Simulation summary

MoHf2 in #139 | DFT (PBEsol) | enthalpy of formation -0.01 eV/atom
D03 GaFe3 | DFT-LDA | enthalpy of formation -0.13 eV/atom
Al5IrRh4 in #123 | mBEEF (remark: doubtful: it includes the strain energy of another functional's geometry) | enthalpy of formation -1.26 eV/atom
Ge5C3 in #160 | DFT-LDA (remark: doubtful: it includes the strain energy of another functional's geometry) | enthalpy of formation 0.52 eV/atom
AlMoW2 in #40 | AM05 | enthalpy of formation -0.13 eV/atom
Al2ZrSr3O9 in #164 | DFT (PBEsol) | enthalpy of formation -2.91 eV/atom
CoNiW2P4 in P-3m1 | r2SCAN meta-GGA | enthalpy of formation -0.51 eV/atom
ordered HfPtSe3.5Te0.5 in #6 | r2SCAN+rVV10 (remark: doubtful: it includes the strain energy of another functional's geometry) | enthalpy of formation -0.89 eV/atom
IrTaGe in #187 | vdW-DF-cx | enthalpy of formation -0.52 eV/atom
In5Al3N8 in Cm | PET-OMAD-S (machine-learned potential) | enthalpy of formation -0.51 eV/atom
In2B2P3As in #160 | LAK (remark: doubtful: it includes the strain energy of another functional's geometry) | enthalpy of formation 0.11 eV/atom
Nb3Mo2N5 in #187 | mBEEF | enthalpy of formation -0.82 eV/atom
TiTe2Se in #11 | rVV10 | enthalpy of formation -0.57 eV/atom
SrMg2P2O8 in R-3 | r2SCAN meta-GGA | enthalpy of formation -2.94 eV/atom
Cu4RhCa in #216 | HSE06 hybrid DFT (remark: doubtful: it includes the strain energy of another functional's geometry) | enthalpy of formation -0.08 eV/atom
Sr5CaSn2O2 in I4/mmm | DFT-LDA | enthalpy of formation -1.74 eV/atom